a-SiN:H with 20 at.% H (Si<sub>44</sub>N<sub>62</sub>H<sub>26</sub> model), reaction Si-H + HBr → Si-Br + H2 of one molecule with one Si-H bond, at one 1.48 Å bond picked as typical, with the attacked Si bonded to 2 H and 2 N, and the leaving H to 1 Si; r²SCAN+rVV10 (remark: this method missed its lab check on reaction energies; the glass is a bond-switching model); final-state energy relative to the free reactant molecule and pristine glass (by-product in the gas phase, negative if exoergic) -0.17 eV
electron-induced dipolar dissociation of gaseous GaH<sub>2</sub>(AsH<sub>3</sub>) into H⁻ and GaH(AsH<sub>3</sub>)⁺; ωB97M-V//ωB97X-D3(BJ) (remark: not checked against measurements); thermochemical onset at 0 K 8.45 eV
amorphous InGaZnO4 of low density (5.24 g/cm³), Zn atom (bonded to 5 O; 3.76 Å from the defect) at an O vacancy holding one H (charge -1; as H on metal; the missing O was bonded to 1 In, 2 Ga and 1 Zn; nearest metals Zn at 1.6 Å, In at 2.0 Å, Ga at 2.3 Å, In at 3.2 Å and Ga at 3.4 Å); LAK on r²SCAN geometries (remark: such values missed their lab check; a learned potential made the glass; it may ionize in a larger cell; metals trap two of the electrons, and in HSE06 such forms are almost never as stable as charge +1); C_Q(⁶⁷Zn) -24.3 MHz
gaseous ZrF4(CO), name: carbonyltetrafluorozirconium; ωB97M-V//ωB97X-D3(BJ) (remark: not checked against measurements); EA (adiabatic) 1.06 eV; vertical electron detachment energy of the anion 2.38 eV
RuCp2 adsorbed on amorphous Si3N4 with 4.3 NH2 and 4.3 NH per nm², coverage 0.86 per nm², intact; r²SCAN+rVV10 (remark: one small patch, and a learned potential made the glass; the surface is metastable, as it has a lower form); closest nonbonded contact between adsorbate Ru and surface H 2.93 Å; largest Ru-C bond length change upon adsorption 0.011 Å
gaseous FeF2(CO)3, name: tricarbonyldifluoroiron; PBE0-D3(BJ)//ωB97X-D3(BJ) (remark: not checked against measurements; a ground state's spin is unsure); adiabatic ionization energy 8.69 eV; EA (adiabatic) 2.07 eV; vertical electron detachment energy of the anion 3.25 eV
hydrogen-passivated Si(100)-2×1 surface with one hydrogen atom on each dimer atom, etch step (*Si)2(*SiH)SiBr + HF(g) → (*Si)2SiBrF + *SiH2 (HF breaking the Si-Si dimer bond), 1.18 nm² cell; r²SCAN+rVV10; length of the newly formed Si–F bond in the product 1.61 Å; length of the newly formed Si–H bond in the product 1.48 Å
C<sub>2</sub>H<sub>5</sub>_ads → C<sub>2</sub>H<sub>4</sub>_ads + H_ads on silicon-terminated Mo<sub>3</sub>Si(110); harmonic transition-state theory on r²SCAN+rVV10//rev-vdW-DF2 (remark: the same calculation in rev-vdW-DF2 missed its lab check on barriers); lg(k<sub>fwd</sub>/s⁻¹) at 200 °C 0.6; lg(k<sub>fwd</sub>/s⁻¹) at 300 °C 2.6; lg(k<sub>fwd</sub>/s⁻¹) at 400 °C 4.0; log10 of the backward rate constant in site⁻¹ s⁻¹ at 300 °C and unit coverages 9.1